DFT results

Calculations on tungsten(V) oxytribromide (space group C2/m, No. 12) with rVV10 yield a lowest optical phonon at the zone centre (negative if imaginary) of 33.55 cm⁻¹.